DFT results

[r2SCAN] Mg2 Ni1 Pd1 [P4/mmm] (remark: doubtful): average electron speed at the Fermi level = 6.125 10⁵ m/s